formula, space group, theory, mean atomic volume [A^3/atom]
cubic Ce₂S₃O, Pn3̄m, HSE06 hybrid DFT, 20.6
Cs2SeTeS, Cc, MACE-MPA-0 (machine-learned potential), 43.9
trigonal LiMg₂Ni₃H₉, P3̄m1, SevenNet-0 (machine-learned potential), 7.3
tetragonal SrAu₂Zn₂, I4/mmm, r2SCAN+D3(BJ), 20.9
PbGeAs4Te8, Cm, r2SCAN+rVV10, 29.5
orthorhombic ZnSiAsP, I2₁2₁2₁, DFT-LDA, 19.8
tetragonal Cs₂SnBr₄I₂, I4/mmm, HSE06 hybrid DFT, 41.6
MgCd2Hf3N6, P31m, GGA-PBEsol, 13.1